Calculated properties

r2SCANh predicts that cubic Ba₂MnO₆U in Fm3̄m, #225 has a net magnetization of 0.50 μB per atom.

r2SCAN meta-GGA gives tetragonal Nb₄RuTa₅ in P4/mmm, #123 an a of 3.252 Å, a c-axis lattice parameter of 16.54 Å, a mass density of 13.07 g cm⁻³, a mean distance to the closest neighbouring atom of 2.821 Å and a shortest interatomic distance of 2.783 Å.